Task: estimate the LAK on r2SCAN geometries result for an O atom (bonded to 2 In and 1 Ga; 3.13 Å from the defect) at an O vacancy holding one H (charge +1; as H on metal; the missing O was bonded to 2 In, 1 Ga and 1 Zn; nearest metals In at 2.0 Å, Zn at 2.2 Å, In at 2.8 Å, Ga at 3.3 Å and Ga at 3.5 Å) in amorphous InGaZnO4 (cooled at 270 K/ps) (remark: such values missed their lab check; a learned potential made the glass; includes a lasting rearrangement of the glass).
Answer: oxygen-17 quadrupolar coupling C_Q 5.66 MHz